Simulation summary

[r²SCAN] Sr2ScF7 (P21/c): density = 4.31 g/cm^3, formation energy ΔEcp relative to the most competing phases = -28 meV/atom, atomisation energy per atom = 5.65 eV per atom
[r2SCAN+rVV10] La3ZnSn2 (Pnma, orthorhombic): density = 6.53 g/cm^3, formation energy ΔEcp relative to the most competing phases = 33 meV/atom, atomisation energy per atom = 4.33 eV per atom, electronic DOS g(EF) = 0.40 per eV per atom
[r²SCAN] PbAl2O(BO3)2 (R32, rhombohedral): density = 3.86 g/cm^3, formation energy ΔEcp relative to the most competing phases = 44 meV/atom, atomisation energy per atom = 6.17 eV per atom
[r²SCAN] CrNi6In (P4/mmm, tetragonal): density = 9.17 g/cm^3, formation energy ΔEcp relative to the most competing phases = 48 meV/atom, atomisation energy per atom = 4.23 eV per atom, electronic DOS g(EF) = 0.99 per eV per atom
[r²SCAN] Li2SrAg2 (P4/mmm, tetragonal): density = 4.52 g/cm^3, formation energy ΔEcp relative to the most competing phases = 12 meV/atom, atomisation energy per atom = 2.33 eV per atom, electronic DOS g(EF) = 0.38 per eV per atom
[r²SCAN] SmSbTe (P4/nmm, tetragonal): density = 7.53 g/cm^3, formation energy ΔEcp relative to the most competing phases = -92 meV/atom, electronic DOS g(EF) = 0.18 per eV per atom
[r²SCAN] LaV3O9 (P21/m, monoclinic): density = 4.19 g/cm^3, formation energy ΔEcp relative to the most competing phases = 14 meV/atom, atomisation energy per atom = 6.18 eV per atom
[r²SCAN] TiMoAs2 (Pmc21): density = 7.30 g/cm^3, formation energy ΔEcp relative to the most competing phases = 25 meV/atom, atomisation energy per atom = 4.67 eV per atom, electronic DOS g(EF) = 0.36 per eV per atom